First-principles data

CoIn₅ [I4/mcm, #140], nickel atom occupying a cobalt lattice site (NiCo), sublattice concentration 1/4
functional: DFT (PBEsol)
substitution energy: -0.48 eV

ordered SnMoS₃.₅Te₀.₅ [Cm, #8], nitrogen atom occupying a sulfur lattice site (NS) (site 4 of 5), sublattice concentration 1/28
functional: HSE06 hybrid DFT
substitution energy: 1.49 eV

Pt₂PdAl [Fmmm, #69], germanium atom occupying an aluminum lattice site (GeAl), sublattice concentration 1/8
functional: PET-MAD-S 1.6 (machine-learned potential)
substitution energy: 1.44 eV

Sn₃O₄ [P2₁/c, #14], gold atom occupying a tin lattice site (AuSn) (3-fold site), sublattice concentration 1/12
functional: r2SCAN+rVV10
substitution energy: 4.27 eV

Nb₃Mo₃SnGe [R3, #146], indium atom occupying a tin lattice site (InSn), sublattice concentration 1/4
functional: DFT (PBEsol)
substitution energy: 0.75 eV

OsGa₂ [Fddd, #70], aluminum atom occupying a gallium lattice site (AlGa), sublattice concentration 1/24
functional: r2SCAN+D3(BJ)+SOC
remark: doubtful: it includes the strain energy of another functional's geometry
substitution energy: -0.63 eV

RhCr₃S₆ [R3̄, #148], zinc atom occupying a chromium lattice site (ZnCr) (site 2 of 2), sublattice concentration 1/9
functional: DFT (PBEsol)
substitution energy: 1.37 eV

HfTaVC2 [R3m], B substituting for C (next to 3 Ta and 3 V), 1 in 14
functional: r2SCAN meta-GGA
substitution energy: 0.57 eV

SnPtO₄ [P2/m, #10], bismuth atom occupying a tin lattice site (BiSn), sublattice concentration 1/4
functional: r2SCAN+rVV10
substitution energy: 2.99 eV

Ba₂MgAl₃Ge₄ [C222, #21], cadmium atom occupying an aluminum lattice site (CdAl) (5-fold site), sublattice concentration 1/9
functional: PET-OMAD-S (machine-learned potential)
substitution energy: 0.07 eV

SiO₂ [P1, #1], cadmium atom occupying a silicon lattice site (CdSi) (site 2 of 4), sublattice concentration 1/8
functional: WC
remark: doubtful: it includes the strain energy of another functional's geometry
substitution energy: 9.95 eV

AlNbCN [P3m1, #156], molybdenum atom occupying a niobium lattice site (MoNb) (next to 1 C and 4 N), sublattice concentration 1/12
functional: rev-vdW-DF2
remark: doubtful: it includes the strain energy of another functional's geometry
substitution energy: 1.24 eV